Relaxed structures from a DFT study of Cd on Ga's site next to a vacancy of P in GaP (F-43m)

They can include metastable forms and reference structures, such as a clean host or a free molecule. Learned potentials proposed many of the starting structures, and made any amorphous part.

A periodic cell (CdGa127P127, charge -1, net moment 1 μB), relaxed in HSE06:
255
Lattice="-10.9302 10.9302 10.9302 10.9302 -10.9302 10.9302 10.9302 10.9302 -10.9302" pbc="T T T"
Ga 10.939 8.196 -8.191
Ga 8.199 10.93 -8.19
P 6.833 6.839 -6.825
P 9.569 9.566 -6.823
P 6.833 12.296 -6.824
Ga 10.939 5.47 -5.466
Ga 5.464 10.93 -5.453
Ga 8.193 8.213 -5.449
Ga 8.19 13.667 -5.444
P 6.831 4.102 -4.102
P 9.568 6.838 -4.097
P 6.834 9.584 -4.073
P 9.548 12.308 -4.067
Ga 5.465 2.737 -2.733
Ga 8.199 5.47 -2.735
Ga 13.664 5.47 -2.742
Ga 5.46 8.195 -2.739
Ga 10.916 8.218 -2.719
Ga 8.159 10.99 -2.664
Ga 5.469 13.634 -2.711
Ga 2.787 16.387 -2.679
P 6.832 1.373 -1.367
P 12.303 1.375 -1.37
P 4.087 4.102 -1.377
P 9.571 4.101 -1.373
P 15.031 4.104 -1.372
P 6.831 6.832 -1.368
P 12.295 6.838 -1.371
P 4.079 9.537 -1.373
P 9.549 9.584 -1.352
P 1.38 12.3 -1.362
P 1.381 17.754 -1.354
P 6.796 12.347 -1.295
P 4.186 15.036 -1.289
Ga 5.468 0.006 0.004
Ga 10.937 0.012 -0.003
Ga 16.4 0.003 -0.001
Ga 2.728 2.735 -0.002
Ga 8.2 2.739 -0.003
Ga 13.668 2.739 -0.001
Ga 19.128 2.729 0
Ga 5.461 5.467 -0.007
Ga 10.932 5.47 -0.002
Ga 2.719 8.182 -0.006
Ga 8.189 8.209 0.008
Ga 0.007 10.93 -0.003
Ga 5.447 10.92 -0.032
Ga 10.861 10.99 0.039
Ga 2.764 13.655 0.013
Ga 0.009 16.39 0.01
Cd 7.718 14.069 0.48
P 6.834 -1.361 1.363
P 12.299 -1.359 1.363
P 17.763 -1.366 1.369
P -1.362 1.361 1.367
P 4.095 1.371 1.368
P 9.564 1.373 1.365
P 15.032 1.369 1.366
P 1.361 4.098 1.367
P 6.831 4.102 1.367
P 12.299 4.102 1.366
P 17.759 4.098 1.366
P 4.097 6.828 1.365
P 9.565 6.832 1.366
P 1.357 9.548 1.363
P 6.828 9.573 1.369
P 12.271 9.584 1.363
P -1.363 12.297 1.363
P 4.09 12.258 1.367
P 9.493 12.347 1.402
P 1.38 15.025 1.368
P -1.362 17.764 1.369
Ga 5.596 13.64 2.597
Ga 5.463 -2.724 2.736
Ga 16.393 -2.733 2.735
Ga 2.727 0.006 2.739
Ga 8.194 0.006 2.73
Ga 13.664 0.003 2.734
Ga -0.005 2.734 2.739
Ga 5.461 2.738 2.737
Ga 10.931 2.737 2.733
Ga 16.398 2.73 2.739
Ga -2.737 5.461 2.738
Ga 2.732 5.464 2.732
Ga 8.204 5.467 2.736
Ga 13.67 5.464 2.736
Ga -0.007 8.19 2.731
Ga 5.472 8.201 2.725
Ga 10.936 8.195 2.737
Ga 2.727 10.915 2.731
Ga 8.228 10.921 2.75
Ga 0.007 13.664 2.73
Ga -2.733 16.4 2.735
Ga 2.765 16.373 2.737
P 4.167 14.983 4.03
P 4.096 -1.36 4.102
P 9.559 -1.365 4.092
P 15.027 -1.366 4.102
P 1.357 1.368 4.11
P 6.829 1.371 4.102
P 12.293 1.369 4.098
P -1.372 4.097 4.106
P 4.089 4.097 4.108
P 9.574 4.102 4.11
P 15.033 4.099 4.104
P -4.102 6.832 4.101
P 1.365 6.828 4.098
P 6.832 6.828 4.101
P 12.304 6.827 4.105
P 9.57 9.537 4.118
P -1.366 9.57 4.092
P 4.098 9.554 4.099
P 1.371 12.295 4.093
P 6.829 12.261 4.104
P -1.362 15.034 4.096
P 1.385 17.754 4.092
Ga 8.192 -2.758 5.43
Ga 2.77 13.663 5.427
Ga 8.184 13.656 5.432
Ga 5.461 16.374 5.431
Ga 2.729 -2.729 5.468
Ga 13.653 -2.739 5.459
Ga -0.017 0.015 5.49
Ga 5.458 0.006 5.47
Ga 10.926 -0.002 5.463
Ga 2.713 2.739 5.484
Ga 8.2 2.735 5.469
Ga 13.662 2.731 5.467
Ga -5.452 5.456 5.48
Ga 0.002 5.465 5.47
Ga 5.465 5.464 5.465
Ga 10.951 5.461 5.486
Ga -2.731 8.206 5.459
Ga 2.734 8.193 5.463
Ga 8.204 8.182 5.478
Ga 0.004 10.935 5.46
Ga 5.467 10.917 5.469
Ga 10.932 10.924 5.464
Ga -2.732 13.669 5.46
P 4.106 -4.107 6.812
P 9.551 -4.106 6.816
P 15.023 -4.104 6.823
P 1.361 -1.362 6.837
P 6.83 -1.38 6.812
P 12.29 -1.37 6.827
P 4.088 1.368 6.84
P 9.567 1.368 6.834
P 15.019 1.37 6.829
P 6.83 4.098 6.836
P -6.821 6.827 6.844
P -1.361 6.849 6.815
P 4.1 6.828 6.833
P 9.572 6.82 6.847
P 6.834 9.549 6.84
P -4.096 9.57 6.83
P 1.372 9.57 6.825
P -6.831 12.299 6.835
P -1.363 12.305 6.824
P 4.104 12.295 6.826
P 1.387 15.027 6.81
P 6.83 15.025 6.817
P -4.097 4.101 6.855
P 1.34 4.094 6.858
P 12.328 4.101 6.862
Ga 8.187 -5.47 8.188
Ga 13.642 -5.469 8.176
Ga 5.458 -2.734 8.188
Ga 10.921 -2.739 8.186
Ga 2.707 0.015 8.214
Ga 8.195 -0.009 8.188
Ga 13.663 -0.007 8.195
Ga 5.458 2.734 8.203
Ga 10.941 2.73 8.204
Ga -2.683 5.466 8.204
Ga 2.727 5.465 8.196
Ga 8.2 5.458 8.207
Ga -5.458 8.2 8.203
Ga 0.008 8.203 8.189
Ga 5.467 8.19 8.204
Ga 10.942 8.191 8.206
Ga -8.195 10.928 8.202
Ga -2.73 10.942 8.191
Ga 2.737 10.935 8.193
Ga 8.201 10.93 8.19
Ga 0.013 13.67 8.185
Ga 5.468 13.664 8.19
Ga -0.07 2.774 8.267
P -1.352 9.587 9.55
P 12.294 -9.563 9.561
P 9.557 -6.836 9.557
P 6.828 -4.097 9.559
P 12.281 -4.11 9.555
P 4.09 -1.364 9.559
P 9.564 -1.368 9.559
P 1.335 1.378 9.579
P 6.83 1.361 9.56
P -1.442 4.115 9.639
P 4.091 4.097 9.569
P 9.57 4.095 9.571
P -4.06 6.85 9.55
P 1.383 6.849 9.558
P 6.833 6.826 9.572
P -6.824 9.565 9.569
P 4.105 9.57 9.563
P 9.569 9.563 9.564
P 6.834 12.297 9.56
Ga 5.462 -5.461 10.93
Ga 10.92 -5.472 10.927
Ga 2.716 -2.717 10.934
Ga 8.195 -2.732 10.928
Ga 5.457 -0.001 10.928
Ga 2.711 2.737 10.937
Ga 8.197 2.729 10.929
Ga -0.006 5.467 10.88
Ga 5.46 5.462 10.934
Ga -8.163 8.172 10.936
Ga -2.713 8.224 10.912
Ga 2.739 8.206 10.928
Ga 8.2 8.198 10.932
Ga -10.92 10.921 10.932
Ga -5.273 5.448 11.024
P 4.092 -4.091 12.294
P 9.555 -4.105 12.295
P 6.828 -1.366 12.295
P 4.091 1.365 12.295
P 1.342 4.101 12.294
P 6.831 4.098 12.299
P -6.775 6.793 12.303
P 4.096 6.832 12.299
P -1.35 6.852 12.258
P -9.545 9.55 12.298
Ga -2.828 5.448 13.466
Ga 2.717 5.456 13.65
Ga 5.463 -2.733 13.665
Ga 2.72 0 13.664
Ga 8.198 0.003 13.658
Ga -0.022 2.704 13.659
Ga 5.459 2.73 13.66
Ga -0.004 8.201 13.656
P -1.444 4.108 14.941
P 4.096 -1.366 15.031
P 1.368 1.37 15.039
P 6.831 1.369 15.026
P 4.093 4.099 15.024
P -4.104 6.794 14.973
P 1.354 6.828 15.018
Ga -0.054 5.457 16.34
Ga 2.739 -2.739 16.405
Ga 5.463 0.003 16.394
Ga 2.73 2.731 16.396
Ga 5.461 5.464 16.388
P -1.371 1.37 17.746
P 1.335 4.101 17.73
P 1.371 -1.37 17.768
Ga -0.007 2.73 19.116

A periodic cell (CdGa127P127, charge -2), relaxed in r2SCAN:
255
Lattice="-10.9039 10.9039 10.9039 10.9039 -10.9039 10.9039 10.9039 10.9039 -10.9039" pbc="T T T"
Ga 10.92 8.178 -8.171
Ga 8.178 10.903 -8.168
P 9.547 9.54 -6.807
P 6.815 12.264 -6.801
Ga 8.174 8.175 -5.451
Ga 5.446 10.906 -5.429
Ga 10.883 10.92 -5.423
Ga 8.163 13.634 -5.418
P 9.55 6.811 -4.096
P 6.813 9.528 -4.085
P 12.258 9.545 -4.08
P 4.085 12.28 -4.072
P 9.518 12.271 -4.051
Ga 5.447 2.733 -2.732
Ga 8.181 5.452 -2.734
Ga 13.638 5.454 -2.747
Ga 5.439 8.158 -2.739
Ga 10.893 8.184 -2.715
Ga 2.727 10.897 -2.725
Ga 8.137 10.915 -2.684
Ga 5.451 13.623 -2.662
Ga 2.848 16.333 -2.603
P 6.814 1.379 -1.367
P 12.286 1.382 -1.374
P 4.063 4.095 -1.387
P 9.557 4.09 -1.379
P 15.005 4.094 -1.377
P 6.813 6.806 -1.369
P 12.273 6.811 -1.372
P 4.056 9.487 -1.378
P 9.531 9.538 -1.353
P 6.763 12.234 -1.345
P 1.4 12.281 -1.346
P 1.392 17.714 -1.342
P 4.288 15.056 -1.172
Ga 0.001 0.002 0
Ga 5.455 0.014 0.006
Ga 10.921 0.031 -0.006
Ga 16.361 0.003 -0.005
Ga 2.713 2.732 -0.008
Ga 8.184 2.737 -0.007
Ga 13.646 2.738 -0.006
Ga 19.077 2.722 -0.006
Ga 5.44 5.449 -0.012
Ga 10.912 5.452 -0.003
Ga 2.701 8.145 -0.011
Ga 8.169 8.176 0.009
Ga 13.629 8.175 0.003
Ga 0.021 10.905 -0.004
Ga 5.412 10.863 -0.035
Ga 10.862 10.915 0.04
Ga 2.815 13.633 0.022
Ga 0.027 16.35 0.017
Cd 7.667 13.798 0.51
P 1.372 -1.356 1.366
P 17.72 -1.362 1.365
P 6.816 -1.347 1.362
P 12.27 -1.343 1.36
P 4.08 1.378 1.363
P 9.544 1.379 1.364
P 15 1.368 1.363
P 20.44 1.363 1.365
P 1.349 4.088 1.363
P 6.814 4.093 1.364
P 12.278 4.092 1.364
P 17.717 4.085 1.363
P 4.081 6.803 1.362
P 9.547 6.806 1.364
P 1.347 9.508 1.359
P 6.813 9.534 1.365
P 12.262 9.528 1.365
P 4.086 12.2 1.377
P 9.523 12.234 1.415
P -1.352 12.265 1.361
P 1.399 14.99 1.365
P -1.352 17.723 1.364
Ga 5.731 13.587 2.446
Ga 10.892 -2.712 2.711
Ga 16.349 -2.724 2.728
Ga 2.707 0.028 2.736
Ga 8.171 0.014 2.722
Ga 13.633 0.009 2.728
Ga -0.018 2.735 2.736
Ga 5.443 2.736 2.734
Ga 10.91 2.733 2.731
Ga 16.361 2.723 2.737
Ga -2.737 5.449 2.735
Ga 2.718 5.448 2.728
Ga 8.189 5.449 2.737
Ga 13.646 5.445 2.736
Ga -0.014 8.162 2.725
Ga 5.458 8.172 2.719
Ga 10.917 8.158 2.739
Ga -2.722 10.906 2.721
Ga 2.724 10.872 2.713
Ga 0.025 13.632 2.716
Ga 2.789 16.336 2.732
Ga -2.721 16.358 2.72
Ga 5.419 -2.672 2.758
Ga 8.212 10.863 2.765
P 4.226 14.92 3.952
P 14.986 -1.36 4.096
P 4.066 -1.313 4.111
P 9.535 -1.348 4.084
P 1.341 1.378 4.106
P 6.814 1.378 4.097
P 12.269 1.372 4.095
P -1.379 4.09 4.105
P 4.07 4.087 4.107
P 9.564 4.095 4.114
P 15.004 4.087 4.105
P -4.093 6.819 4.099
P 1.354 6.805 4.094
P 6.816 6.803 4.096
P 12.286 6.8 4.105
P -1.361 9.545 4.086
P 4.086 9.517 4.091
P 9.555 9.487 4.121
P 6.801 12.2 4.092
P 1.381 12.261 4.075
P -1.349 14.998 4.076
P 1.392 17.71 4.079
Ga 8.162 -2.73 5.422
Ga 13.607 -2.737 5.44
Ga 0.013 10.914 5.441
Ga -2.721 13.642 5.435
Ga 2.811 13.639 5.367
Ga 8.156 13.633 5.363
Ga 5.445 16.336 5.388
Ga 0.02 16.358 5.443
Ga 2.721 -2.716 5.456
Ga 5.442 0.028 5.47
Ga 10.899 0.004 5.451
Ga 2.691 2.739 5.486
Ga 8.185 2.732 5.464
Ga 13.635 2.725 5.47
Ga -5.435 5.445 5.482
Ga 5.449 5.448 5.46
Ga 10.949 5.441 5.499
Ga -0.008 5.452 5.469
Ga 8.189 8.145 5.477
Ga -2.724 8.188 5.456
Ga 2.727 8.167 5.45
Ga 5.465 10.872 5.454
Ga 10.902 10.897 5.451
P 4.098 -4.098 6.786
P 9.52 -4.094 6.785
P 14.976 -4.104 6.795
P 6.812 -1.356 6.806
P 12.259 -1.364 6.81
P 4.072 1.378 6.837
P 9.552 1.372 6.827
P 6.815 4.088 6.829
P -6.797 6.812 6.844
P -1.364 6.829 6.815
P 4.084 6.805 6.824
P 9.557 6.793 6.843
P 1.371 9.548 6.806
P 6.818 9.508 6.831
P -4.087 9.561 6.812
P -1.353 12.286 6.796
P 4.103 12.261 6.797
P 9.523 12.281 6.777
P -4.09 14.996 6.804
P 1.41 14.984 6.768
P 6.813 14.99 6.779
P -4.087 4.093 6.856
P 1.313 4.08 6.864
P 12.334 4.099 6.883
Ga 13.583 -5.463 8.133
Ga 0.03 13.643 8.148
Ga 8.16 -5.458 8.151
Ga 5.445 -2.726 8.161
Ga 10.888 -2.737 8.155
Ga 2.696 0.016 8.198
Ga 8.178 0.002 8.176
Ga 5.441 2.735 8.195
Ga 10.933 2.724 8.196
Ga 8.187 5.439 8.2
Ga -2.691 5.459 8.217
Ga 2.708 5.452 8.186
Ga -5.438 8.192 8.19
Ga 0.007 8.19 8.17
Ga 5.453 8.162 8.191
Ga 10.926 8.166 8.193
Ga -8.177 10.908 8.182
Ga -2.72 10.935 8.16
Ga 2.737 10.914 8.164
Ga 8.182 10.905 8.157
Ga 5.462 13.632 8.152
Ga -0.104 2.766 8.281
P 9.524 -6.821 9.524
P 6.814 -4.085 9.529
P 12.238 -4.111 9.524
P 4.081 -1.364 9.535
P 9.546 -1.361 9.535
P 6.813 1.363 9.545
P 1.363 6.829 9.542
P -4.047 6.87 9.534
P 4.092 9.545 9.539
P 9.547 9.543 9.536
P -6.81 9.555 9.546
P -1.334 9.601 9.512
P 6.817 12.265 9.529
P 1.324 1.367 9.563
P 4.073 4.09 9.556
P 9.557 4.083 9.557
P 6.817 6.804 9.557
P -1.49 4.085 9.667
Ga 5.457 -5.45 10.899
Ga 10.882 -5.465 10.895
Ga 8.176 -2.724 10.897
Ga 5.441 -0.001 10.904
Ga 2.691 2.73 10.918
Ga 8.184 2.722 10.908
Ga 5.442 5.449 10.915
Ga -0.04 5.459 10.868
Ga -8.148 8.174 10.919
Ga -2.684 8.242 10.862
Ga 2.722 8.188 10.901
Ga 8.184 8.18 10.905
Ga -5.042 5.546 11.253
P -1.357 6.87 12.225
P 4.095 -4.092 12.267
P 9.524 -4.1 12.265
P 6.812 -1.362 12.266
P 4.074 1.36 12.266
P 1.322 4.093 12.265
P 6.814 4.085 12.269
P -6.778 6.834 12.291
P 4.079 6.819 12.271
Ga -3.075 5.546 13.22
Ga 5.449 -2.724 13.636
Ga 2.703 0.002 13.635
Ga -0.065 2.719 13.63
Ga 5.441 2.723 13.625
Ga 2.696 5.445 13.613
P -1.554 4.152 14.793
P 4.082 -1.36 14.999
P 1.345 1.377 14.996
P 6.814 1.368 14.985
P 4.073 4.087 14.981
P -4.113 6.834 14.956
P 1.334 6.812 14.975
P 6.814 6.812 14.987
Ga -0.124 5.429 16.233
Ga 5.441 5.445 16.339
Ga 2.737 -2.737 16.378
Ga 5.449 0.009 16.352
Ga 2.708 2.725 16.351
P 1.368 -1.364 17.727
P 4.083 1.372 17.717
P 1.294 4.099 17.651
Ga -0.019 2.724 19.052
P 1.351 1.372 20.433

A periodic cell (CdGa127P127, charge -2, net moment 2 μB), relaxed in r2SCAN:
255
Lattice="-10.9039 10.9039 10.9039 10.9039 -10.9039 10.9039 10.9039 10.9039 -10.9039" pbc="T T T"
Ga 10.913 8.177 -8.169
Ga 8.178 10.905 -8.168
P 6.816 6.824 -6.806
P 9.545 9.545 -6.804
P 6.816 12.269 -6.807
Ga 10.913 5.461 -5.452
Ga 8.171 8.198 -5.431
Ga 5.448 10.902 -5.444
P 6.815 4.092 -4.087
P 4.088 6.814 -4.089
P 9.545 6.825 -4.084
P 6.819 9.569 -4.061
Ga 5.456 2.725 -2.721
Ga 2.728 5.449 -2.723
Ga 8.178 5.461 -2.724
Ga 13.63 5.461 -2.735
Ga 5.448 8.185 -2.728
Ga 10.884 8.208 -2.707
Ga 5.442 13.593 -2.705
Ga 2.729 16.343 -2.721
Ga 8.122 10.986 -2.644
P 1.365 1.36 -1.358
P 6.817 1.36 -1.36
P 12.269 1.368 -1.365
P 17.721 1.366 -1.365
P 4.093 4.089 -1.357
P 9.545 4.091 -1.367
P 14.991 4.094 -1.367
P 6.816 6.823 -1.361
P 12.262 6.825 -1.367
P 4.074 9.527 -1.365
P 4.085 14.991 -1.374
P 1.369 17.713 -1.359
P 9.523 9.577 -1.346
P 6.797 12.359 -1.271
Ga 16.36 0.005 0
Ga 2.727 2.724 0.005
Ga 8.179 2.727 -0.002
Ga 13.631 2.731 -0.002
Ga 5.455 5.459 0.001
Ga 10.902 5.461 -0.001
Ga 2.717 8.173 -0.005
Ga 8.168 8.204 0.009
Ga 5.442 10.924 -0.036
Ga 2.743 13.622 -0.007
Ga 0.008 16.352 0.007
P 12.274 -1.356 1.361
P 17.719 -1.362 1.367
P -1.359 1.358 1.366
P 4.087 1.359 1.368
P 9.537 1.36 1.361
P 14.997 1.369 1.363
P 1.361 4.088 1.367
P 6.813 4.089 1.365
P 12.265 4.092 1.362
P 4.09 6.819 1.365
P 9.538 6.823 1.361
P 1.355 9.533 1.361
P 6.812 9.568 1.366
P -1.361 12.27 1.36
P 4.084 12.255 1.361
P 1.374 14.99 1.361
P -1.36 17.72 1.368
Ga 5.604 13.661 2.574
Ga 16.352 -2.729 2.726
Ga 2.726 -0.009 2.735
Ga 8.171 -0.009 2.722
Ga 13.632 0.003 2.723
Ga -0.002 2.725 2.735
Ga 5.446 2.726 2.731
Ga 10.898 2.725 2.721
Ga 16.358 2.727 2.733
Ga -2.727 5.449 2.733
Ga 2.728 5.455 2.726
Ga 8.176 5.459 2.723
Ga 13.632 5.452 2.73
Ga -0.004 8.175 2.723
Ga 5.461 8.197 2.717
Ga 10.905 8.185 2.729
Ga 2.729 10.908 2.713
Ga 8.214 10.924 2.735
Ga 0.008 13.636 2.722
Ga 2.767 16.345 2.715
Ga -2.727 16.361 2.731
P 4.157 14.959 4.021
P 4.098 -1.382 4.08
P 9.536 -1.37 4.084
P 14.992 -1.364 4.089
P 1.358 1.359 4.1
P 6.809 1.359 4.09
P 12.258 1.361 4.082
P -1.366 4.087 4.097
P 4.079 4.087 4.098
P 9.534 4.089 4.085
P 14.994 4.09 4.093
P -4.091 6.814 4.093
P 1.363 6.815 4.089
P 6.813 6.819 4.088
P 12.267 6.814 4.089
P -1.361 9.549 4.082
P 4.09 9.546 4.087
P 9.543 9.527 4.104
P 1.369 12.271 4.084
P 6.816 12.255 4.093
P -1.36 14.998 4.09
P 1.382 17.709 4.08
Ga 16.352 -5.452 5.45
Ga 8.166 -2.768 5.41
Ga 13.624 -2.732 5.446
Ga 10.895 -0.007 5.447
Ga 13.621 2.721 5.447
Ga 10.9 5.449 5.449
Ga 5.451 5.455 5.45
Ga -2.722 8.186 5.447
Ga 2.731 8.183 5.446
Ga -5.45 10.907 5.449
Ga 0.007 10.912 5.447
Ga 5.464 10.908 5.449
Ga 2.767 13.642 5.41
Ga 2.724 -2.725 5.453
Ga -0.02 0.019 5.483
Ga 5.442 -0.009 5.452
Ga -2.736 2.735 5.479
Ga 2.705 2.732 5.473
Ga 8.173 2.724 5.45
Ga -5.443 5.442 5.471
Ga 0.002 5.455 5.46
Ga 8.182 8.173 5.46
Ga -2.725 13.635 5.451
P 12.274 -6.817 6.823
P 4.098 -4.099 6.796
P 9.536 -4.095 6.809
P 1.358 -1.358 6.82
P 6.815 -1.382 6.796
P 12.259 -1.368 6.81
P 4.078 1.359 6.819
P 9.536 1.36 6.812
P 14.978 1.36 6.801
P -4.092 4.092 6.842
P 1.334 4.084 6.843
P 6.811 4.088 6.817
P 12.259 4.087 6.807
P -6.814 6.813 6.821
P -1.361 6.829 6.801
P 4.089 6.815 6.814
P 9.542 6.808 6.823
P -4.087 9.548 6.807
P 1.367 9.548 6.81
P 6.816 9.533 6.823
P -6.808 12.265 6.823
P -1.361 12.271 6.813
P 4.094 12.271 6.809
P 1.381 14.992 6.796
P -1.381 1.38 6.851
Ga 8.171 -5.456 8.169
Ga 5.442 -2.727 8.169
Ga 10.895 -2.732 8.171
Ga 2.695 0.019 8.197
Ga 8.17 -0.012 8.166
Ga 13.628 -0.006 8.172
Ga 5.442 2.725 8.179
Ga 10.904 2.721 8.176
Ga 8.178 5.447 8.183
Ga -2.69 5.461 8.199
Ga 2.718 5.455 8.176
Ga -5.439 8.175 8.182
Ga 0.006 8.179 8.172
Ga 5.454 8.175 8.181
Ga 10.91 8.172 8.187
Ga -8.173 10.897 8.187
Ga -2.721 10.903 8.176
Ga 2.731 10.912 8.171
Ga 8.182 10.901 8.177
Ga 0.011 13.637 8.167
Ga 5.455 13.636 8.169
Ga -0.082 2.781 8.26
P 9.537 -6.818 9.539
P 6.809 -4.088 9.537
P 12.258 -4.096 9.539
P 4.078 -1.359 9.537
P 9.536 -1.366 9.538
P 6.812 1.358 9.536
P 12.265 1.359 9.537
P 4.08 4.087 9.543
P 9.543 4.086 9.544
P -4.087 6.819 9.53
P 1.376 6.829 9.539
P 6.814 6.81 9.547
P -6.81 9.534 9.545
P -1.36 9.542 9.537
P 4.096 9.549 9.539
P 9.543 9.538 9.546
P 1.326 1.38 9.558
P -1.455 4.107 9.633
Ga 8.179 -8.18 10.905
Ga 10.898 -5.457 10.903
Ga 5.446 -5.447 10.904
Ga 2.705 -2.706 10.91
Ga 8.173 -2.728 10.902
Ga 5.442 0.001 10.903
Ga 10.904 -0.002 10.899
Ga 2.699 2.735 10.913
Ga 8.176 2.724 10.902
Ga -5.3 5.299 10.935
Ga 5.445 5.449 10.905
Ga -0.021 5.461 10.868
Ga -8.136 8.136 10.916
Ga -2.719 8.16 10.897
Ga 2.731 8.186 10.899
Ga 8.179 8.176 10.909
Ga -10.893 10.892 10.912
Ga -5.448 10.895 10.911
Ga 0.002 10.903 10.899
Ga -0.082 0.082 10.959
Cd -3.303 3.302 11.48
P -6.746 6.746 12.233
P 6.813 -6.814 12.267
P 4.079 -4.08 12.265
P 9.534 -4.094 12.267
P 6.811 -1.362 12.266
P 1.334 -1.335 12.262
P 4.08 1.365 12.265
P -1.456 1.455 12.284
P 1.336 4.092 12.27
P 6.814 4.09 12.268
P -1.352 6.819 12.265
P 4.085 6.814 12.268
P -9.522 9.522 12.267
P -4.087 9.53 12.265
Ga -2.758 5.299 13.477
Ga 5.451 -2.728 13.634
Ga 2.718 -0.002 13.633
Ga 8.178 0.005 13.625
Ga -0.021 2.689 13.639
Ga 5.445 2.727 13.627
Ga 2.707 5.442 13.62
Ga -5.441 8.136 13.619
Ga -0.005 8.175 13.617
P -4.056 6.746 14.924
P 4.089 -1.364 14.993
P 1.376 1.36 15.007
P 6.814 1.369 14.989
P -1.352 4.087 14.997
P 4.085 4.09 14.992
P 1.357 6.813 14.991
Ga -2.719 2.718 16.338
Ga -5.441 5.441 16.314
Ga 2.731 -2.732 16.362
Ga 0.005 -0.006 16.357
Ga 2.731 2.721 16.364
Ga -0.005 5.439 16.353
P 1.367 -1.368 17.726
P -1.36 1.359 17.72
P -4.087 4.086 17.708
Ga 0.002 2.721 19.081
